Simulation summary

formula; space group; system; theory; remark; result
Ag3TaSSe3; R3m; -; HLE16; -; "direction-averaged optical dielectric constant 3.939; directionally averaged long-wavelength refractive index 1.985; Δn (n_e − n_o) 0.001"
Ba2La4SO7; R3m; -; r2SCAN+D4; -; "direction-averaged optical dielectric constant 3.959; directionally averaged long-wavelength refractive index 1.990; Δn (n_e − n_o) 0.035"
BiTeF; P63mc; +2% biaxial strain in the (0001) plane, other dimensions held; DFT (r2SCAN); -; "direction-averaged optical dielectric constant 7.945; directionally averaged long-wavelength refractive index 2.819"
wurtzite-derived MgGeN2; -; -; r2SCAN+D3(BJ)-ATM; -; "direction-averaged optical dielectric constant 4.641; directionally averaged long-wavelength refractive index 2.154"
InGa5B2N8; R3m; -; DFT (PBEsol); doubtful; "direction-averaged optical dielectric constant 6.253; directionally averaged long-wavelength refractive index 2.501"
BeCd3Se2Te2; Fmm2; -; DFT (PBEsol); doubtful; "direction-averaged optical dielectric constant 8.208; directionally averaged long-wavelength refractive index 2.865"
HfZr2SnC4; P3m1; -; DFT (PBEsol); doubtful; "direction-averaged optical dielectric constant 14.36; mean phonon thermal conductivity κ_ph at a temperature of 300 K 36.15 W m⁻¹ K⁻¹; lattice contribution to the thermal conductivity normal to the c axis at 300 K 46.71 W m⁻¹ K⁻¹; lattice contribution to the c-axis thermal conductivity at 300 K 15.01 W m⁻¹ K⁻¹; κ_l,avg (300 K, no isotope scattering) 41.63 W m⁻¹ K⁻¹; directionally averaged long-wavelength refractive index 3.790"
CsAlBiH; P3m1; -; DFT (PBEsol); doubtful; "direction-averaged optical dielectric constant 10.04; directionally averaged long-wavelength refractive index 3.168"